First-principles data

| Crystal | Space group | System | Functional | Remark | Result |
|---|---|---|---|---|---|
| ordered Cd0.5Zn0.5Te | R3m | - | PET-MAD-S 1.6 (machine-learned potential) | - | cell volume per atom 31.7 A^3/atom |
| AlB3As4 | R3m | - | LDA | - | density of electronic states g(E) within roughly 0.2 eV on either side of the Fermi level 0.063 states/eV per atom |
| Sc4SnB2Se | P-6m2 | - | PBEsol | doubtful | c-axis electron-phonon resistivity at 300 K 6020 micro-ohm cm |
| YCu2GeP | I4mm | - | r²SCAN | - | formation enthalpy -0.62 eV per atom |
| NaAgPo | P4/nmm | - | HSE06 | - | cell volume per atom 27.7 A^3/atom |
| Na2Li2CaP2 | R-3m | -2.4% uniaxial strain along [1-100], other dimensions held | PBEsol | - | minimum optical phonon frequency ω_min at the Γ point (imaginary modes negative) 135.1 cm-1 |
| BeCdGeSO3 | P1 | - | PBEsol | - | incompressibility 85 GPa |
| CaMgS2O8 | P-3m1 | - | r²SCAN | doubtful | harmonic average of the effective mass of holes over crystal directions 2.602 m_0 |
| TiZrCrRu | P4mm | - | LAK | doubtful: it includes the strain energy of another functional's geometry | formation enthalpy -0.27 eV per atom |
| Ag2GeSSe2 | Imm2 | - | PBEsol | - | θ_D^el 179.5 K |
| Ir2B3 | P63/mmc | - | HSE06 | - | density of electronic states g(E) within roughly 0.2 eV on either side of the Fermi level 0.172 states/eV per atom |
| Na2HgO2 | I4/mmm | uniaxial strain ε = -0.5% along [100] | B3LYP | - | computed E_g 3.35 eV |
| RbAlPH | P63mc | (0001) plane strained biaxially by +1.5% | rev-vdW-DF2 | - | cell volume per atom 22.3 A^3/atom |
| BaCd2F6 | Immm | - | OFR2 | doubtful: it includes the strain energy of another functional's geometry | formation enthalpy -2.73 eV per atom |
| LaRuRh | Imma | - | HSE06 | - | minimum optical phonon frequency ω_min at the Γ point (imaginary modes negative) 86.31 cm-1 |
| copper germanium telluride (Cu2GeTe3) | Imm2 | - | r²SCAN | - | cell volume per atom 26.8 A^3/atom |
| Au3VSe4 | P-43m | - | r2SCAN+rVV10 | - | harmonic average of the effective mass of holes over crystal directions 0.387 m_0 |
| BeLi2SiTe4 | I-4 | - | PBEsol | - | low-frequency dielectric constant 9.0 |
| YBi3O4Se2 | Amm2 | (001) plane strained biaxially by -0.5% | r²SCAN | - | low-frequency dielectric constant 81.6 |
| Na5PS | P4/mmm | - | PBEsol+D3 | - | cell volume per atom 21.0 A^3/atom |
| LiSrAs | P4/nmm | - | r²SCAN | - | direction-averaged lattice contribution to the thermal conductivity at 300 K 5.235 W/mK; 300 K lattice thermal conductivity (LTC) transverse to the c axis 5.880 W/mK; lattice thermal conductivity in the c direction at 300 K 3.947 W/mK; average κ_L at 300 K (isotopically pure) 5.389 W/mK |
| Sr2BiSbO6 | R-3 | - | SCAN+rVV10 | - | cell volume per atom 14.7 A^3/atom |
| BeCdZn4S2TeSe3 | P1 | - | r2SCAN+D3(BJ) | - | mean high-frequency relative permittivity 6.302; static refractive index n(0) averaged over directions 2.510 |
| CaEuPdPtGe6 | Amm2 | - | PET-OMat-S (machine-learned potential) | - | cell volume per atom 20.5 A^3/atom |